V(CO3)2 in P21/c, No. 14 / r2SCAN+U / phonon cutoff frequency 1633 cm-1 / highest longitudinal-optic mode frequency at the Brillouin zone centre 1628 cm-1 / phonon band center 607 cm-1 / Debye temperature from the mean lattice vibrational frequency 1164 K / maximum phonon gap width Δω_max 278 cm-1 / zero-point vibrational energy 112.8 meV per atom
Sb3AsS6 in Pmc21, No. 26 / r2SCAN+rVV10 / phonon cutoff frequency 371 cm-1 / highest longitudinal-optic mode frequency at the Brillouin zone centre 371 cm-1
MnZrSnO6 in P42nm, No. 102 / r2SCAN+U / phonon cutoff frequency 778 cm-1 / phonon band center 385 cm-1 / Debye temperature from the mean lattice vibrational frequency 739 K / maximum phonon gap width Δω_max 24 cm-1 / zero-point vibrational energy 71.7 meV per atom / constant-volume specific heat (Cv, 298 K) 0.460 J g⁻¹ K⁻¹
Ta3Al2C in P4132 / DFT (r2SCAN) / phonon cutoff frequency 712 cm-1 / phonon band center 275 cm-1 / Debye temperature from the mean lattice vibrational frequency 527 K / maximum phonon gap width Δω_max 183 cm-1 / zero-point vibrational energy 51.1 meV per atom / constant-volume specific heat (Cv, 298 K) 0.207 J g⁻¹ K⁻¹